Calculated properties

Pb2P2Se6 (P21/c)
functional: r2SCAN
energy given off on taking up O2: 5.63 eV per molecule
mass that the first step takes up as O2: 10.1 %

ordered Mg0.75Cd0.25S (Pmn2_1, No. 31), compare: mixture
functional: PBEsol
volume in PBEsol: 23.07 Å³ per atom
formation energy in PBEsol: -1.223 eV per atom

MgTiB (P63/mmc), no spin
functional: r2SCAN
shear modulus: 59 GPa
Young's modulus: 149 GPa

CrVN2 (P6_3/mmc, No. 194)
functional: r2SCAN
volume: 8.7 Å³/atom

NaNbN2 (P63/mmc)
functional: r2SCAN
net magnetic moment: 0.00 μB/atom

ScMnB4 (P6/mmm, No. 191)
functional: r2SCAN
largest atomic moment: 2.77 μB
magnetisation: 0.56 T
size of the spin polarisation at Fermi level: 24 %
lead of parallel spins over the best other order: 31.6 meV per magnetic atom

CeBC8 (C2/m, No. 12)
functional: PBE
formation energy: -0.08 eV/atom

Li3Lu3Te2O12 (R3, No. 146)
functional: HSE06
calculated band gap: 5.11 eV

SrZrSe2S (Pnma, No. 62), gap: HSE06, wavelength: 589, thickness: 500
functional: an independent-particle absorption spectrum (r²SCAN+rVV10, shifted to HSE06's gap)
calculated height of the onset of absorption above the band gap: 0.79 eV
spread of the onset of absorption between polarisations: 0.18 eV
absorption coefficient at 589 nm: 2.39 per μm
limiting solar efficiency of a film 500 nm thick: 15.5 %
refractive index at 589 nm: 3.27
birefringence at 589 nm: 0.405

rorisite (calcium fluorochloride)
functional: rev-vdW-DF2
density: 3.08 g/cm³
energy above competing phases: -34 meV/atom

Cs5GdO4 (I-4, No. 82)
functional: PBE
calculated least direct gap: 1.28 eV

SbSI (F-43m)
functional: HSE06
calculated band gap: 1.97 eV
observed: SbSI (phase not stated): band gap = 1.84 eV (indirect, microrods)

LiCuCl2 (C2/m)
functional: HSE06
calculated least direct gap: 5.11 eV

Ag2O (Immm)
functional: PBE
formation energy: -0.02 eV/atom
observed: Ag2O (phase not stated): formation enthalpy = -31 kJ/mol (from decomposition to the elements)

VRe6B3 (P63mc)
functional: r2SCAN
net magnetic moment: 0.00 μB/atom

Cs2CaH4 (I4/mmm, No. 139)
functional: HSE06
calculated band gap: 4.07 eV

HS2O4Cl3 (P-1, No. 2)
functional: r²SCAN+D4
calculated least direct gap: 2.47 eV

Zr4MoBeSi2 (I4/mcm, No. 140)
functional: r2SCAN
calculated band gap: 0.00 eV

Co4NiGa (P-6, No. 174)
functional: r2SCAN
calculated band gap: 0.00 eV

LiMgB (P6_3/mmc, No. 194)
functional: r2SCAN
density: 1.50 g/cm³
energy above competing phases: 66 meV/atom
cohesive energy: 3.25 eV/atom
states at Fermi level: 0.26 per eV per atom

CaRuB2 (Pnma, No. 62)
functional: r2SCAN
calculated band gap: 0.00 eV

NiPd2Be2 (I4/mmm)
functional: r2SCAN
shear modulus: 86 GPa
Young's modulus: 224 GPa

Sm4Mg13Ni4Cd3 (Immm, No. 71)
functional: r2SCAN
formation energy: -0.17 eV/atom

PdZr2S4 (Pm, No. 6), spin-paired calculation
functional: r²SCAN+rVV10
calculated band gap: 0.48 eV